Computed values

With r2SCAN ΔSCF, we obtain for a Hf atom (bonded to 5 O at 1.90 to 2.31 Å; 2.3 Å from the defect's centre; 3.0 Å into the monoclinic HfO2(010) from the electrode's outer plane) at an O vacancy (2.0 Å into the monoclinic HfO2(010) from the electrode's outer plane) in a stack of monoclinic HfO2(010) between TiN(001) electrodes with 3.7 more O per nm² (remark: atoms' shifts narrowly missed their lab check; one small model of the interface; a lower structure may be missing; a final state screened by an electron from the metal, up to 1 eV under the poorly screened one; the oxide's binding energies are probably too high) a difference of the Hf 4f binding energy from that of gaseous HfF4 (the solid's counted from the Fermi level, and the gas's from the vacuum level) of -8.58 eV.